DFT results

PET-OMAD-S (machine-learned potential) predicts that hcp Mg (-1.6% (11-20) biaxial strain) (remark: without LO-TO splitting) has an ω_max(Γ) of 268 cm-1. As measured, unstrained Mg (hcp, P63/mmc) has a highest zone-centre phonon of 7.23 THz (290 K, Γ3+ mode, from force-constant fit to measured phonon data). PBE gives B₂AsSb [#156] ((0001)-plane biaxial strain: -2.4%, cell clamped out of plane) (remark: without LO-TO splitting) an ω_max(Γ) of 679 cm-1. LDA gives zinc blende BiGa (remark: without LO-TO splitting) an ω_max(Γ) of 188 cm-1. PBEsol predicts that NaLiTa₂O₆ (sodium lithium tantalum oxide) [#146] (remark: without LO-TO splitting) has an ω_max(Γ) of 784 cm-1. PBEsol predicts that CsCl-type ZnY (remark: without LO-TO splitting) has an ω_max(Γ) of 145 cm-1. SevenNet-0 (machine-learned potential) predicts that CuGaTi₂O₆ (copper gallium titanium oxide) [#146] (remark: without LO-TO splitting) has an ω_max(Γ) of 645 cm-1. GFN1-xTB (tight binding) gives B₂NP [#38] (remark: without LO-TO splitting) an ω_max(Γ) of 1358 cm-1. PET-MAD-S 1.6 (machine-learned potential) predicts that AgAuCuIn intermetallic [#156] (remark: without LO-TO splitting) has an ω_max(Γ) of 197 cm-1. rigid-ion Morse (force field) predicts that ordered Mg₀.₅Zn₀.₅O [#156] (shear strain of +4.5% between the [1-100] and [11-20] directions) (remark: without LO-TO splitting) has an ω_max(Γ) of 637 cm-1. PBE+D3(BJ) predicts that CuAu-ordered Ga₀.₅Al₀.₅N [#115] (remark: without LO-TO splitting) has an ω_max(Γ) of 688 cm-1. rigid-ion Morse (force field) gives TiSiO₄ [#65] ((010)-plane biaxial strain: +1.6%, cell clamped out of plane) (remark: without LO-TO splitting) an ω_max(Γ) of 917 cm-1. PBEsol predicts that AlCu [Pm-3m] (remark: without LO-TO splitting) has an ω_max(Γ) of 254 cm-1.